DFT results

Crystal & Case & Functional & Remark & Thermochemical reaction threshold ΔE(0 K) [eV] \\
\hline
the gas-phase dissociative electron attachment e⁻ + BMe2(CH2SiMe3) → BMe(CH2SiMe3) + CH3⁻ & - & r2SCAN-D4//ωB97X-D3(BJ) & not checked against measurements & 4.17 \\
the gas-phase ion-pair formation e⁻ + ZrCl3(dmae) → ZrCl3⁻ + dmae⁺ (rearranged) + e⁻ & dmae: 2-dimethylaminoethoxo & B2GP-PLYP-D3(BJ)//ωB97X-D3(BJ) & not checked against measurements; a ground state's spin is unsure; spin-contaminated & 9.13 \\